FeOF in P-6m2, temperature: 300, grain: 50; Boltzmann equation in r2SCAN+U; average frequency-normalised phonon broadening at 300 K from r2SCAN+U Boltzmann transport calculations: 2.38 %; coherence fraction κ$_{C}$/κ$_{L}$ at 300 K (r2SCAN+U, BTE): 0.88 %
Ti$_{2}$TlC in R-3m; r2SCAN meta-GGA; density: 8.49 g/cm³; decomposition energy ΔE$_{d}$ (compound minus competing phases): 21 meV/atom; atomization energy per atom: 5.42 eV per atom; density of states at the Fermi level: 0.35 per eV per atom; vs expt.: Ti2TlC (P63/mmc): density = 8.63 g/cm³ (theoretical density from lattice parameters)
Sr$_{4}$TiNb$_{3}$O$_{12}$ in P4/mmm; r2SCAN meta-GGA; lowest principal plasma energy: 3.71 eV; second-highest principal plasma energy divided by the highest: 1; solar absorptance of a flat surface: 43 %; visible light transmission (VLT) at 10 nm film thickness: 98 %; plasmonic quality factor −ε$_{1}$/ε$_{2}$ at 633 nm: 1.29; optical reflectivity at a wavelength of 633 nm: 55 %
Ni$_{3}$B in R-3c; r2SCAN meta-GGA; incompressibility: 211 GPa
PdO$_{2}$ in Fd-3m; r2SCAN meta-GGA; incompressibility: 89 GPa
Sc5PS4 in I4/m, (001) surface; r2SCAN meta-GGA; work function Φ: 2.8 eV
Ta$_{2}$V$_{4}$O$_{9}$ in C2/c; r2SCAN+U; calculated bandgap: 1.1 eV
RbWN2 in Fd-3m; r2SCAN meta-GGA; density: 6.03 g/cm³; decomposition energy ΔE$_{d}$ (compound minus competing phases): 68 meV/atom; atomization energy per atom: 5.12 eV per atom; density of states at the Fermi level: 0.39 per eV per atom
BAsO3 in Pna21; r2SCAN meta-GGA; net magnetization: 0.0 μB/atom
Cu2DySi2 in I4/mmm; phonons alone in PBEsol, at 300 K; electron mean free path at 300 K: 17.8 nm
β-Na$_{2}$S$_{2}$; r2SCAN+rVV10; net magnetization: 0.0 μB/atom
MgZn$_{4}$InAlO$_{8}$ in R3m, (11-23)-oriented surface; r2SCAN meta-GGA; surface energy γ: 1.4 J/m²